Calculated properties

Formula & Symmetry & System & Method & Remark & Result \\
\hline
YZrCu2Ga2 & P-6m2 & - & r2SCAN & - & lowest Γ-point phonon frequency excluding acoustic modes (imaginary reported as negative) 74.84 cm⁻¹ \\
Au2Ag3 & C2/m & - & LDA & - & lowest Γ-point phonon frequency excluding acoustic modes (imaginary reported as negative) 95.99 cm⁻¹ \\
rhombohedral In5NP2As2 & R3m & - & MACE-MPA-0 (machine-learned potential) & - & lowest Γ-point phonon frequency excluding acoustic modes (imaginary reported as negative) 33.55 cm⁻¹ \\
trigonal Cd2ZnTe3 & P3m1 & +1% biaxial strain in the (0001) plane, other dimensions held & PBEsol & - & lowest Γ-point phonon frequency excluding acoustic modes (imaginary reported as negative) 27.88 cm⁻¹ \\
cubic CaLaCuGa & F-43m & - & PBEsol & - & lowest Γ-point phonon frequency excluding acoustic modes (imaginary reported as negative) 72.10 cm⁻¹ \\
cubic Zn6TiO8 & Fm-3m & -1.5% uniaxial strain along [111] & PBEsol & - & lowest Γ-point phonon frequency excluding acoustic modes (imaginary reported as negative) 58.46 cm⁻¹; average ε_∞ 5.337; direction-averaged n(0) 2.310; optical birefringence (extraordinary minus ordinary) -0.018 \\
In5Zn & Cmmm & - & PBEsol & - & lowest Γ-point phonon frequency excluding acoustic modes (imaginary reported as negative) 18.05 cm⁻¹ \\
tetragonal Zr3Pd4As4 & I-42m & - & r2SCAN & - & lowest Γ-point phonon frequency excluding acoustic modes (imaginary reported as negative) 89.22 cm⁻¹ \\
CaF2-type NiSi2 & - & -0.75% biaxial strain in the (110) plane & GFN1-xTB (tight binding) & - & lowest Γ-point phonon frequency excluding acoustic modes (imaginary reported as negative) 170.9 cm⁻¹ \\
CrNi & P4/mmm & - & LDA & - & lowest Γ-point phonon frequency excluding acoustic modes (imaginary reported as negative) 210.3 cm⁻¹ \\
tetragonal Y3RuAu2 & P4/mmm & - & SevenNet-0 (machine-learned potential) & - & lowest Γ-point phonon frequency excluding acoustic modes (imaginary reported as negative) 40.84 cm⁻¹ \\
Ce3CrN & Pm-3m & - & r2SCAN & doubtful & lowest Γ-point phonon frequency excluding acoustic modes (imaginary reported as negative) 56.13 cm⁻¹ \\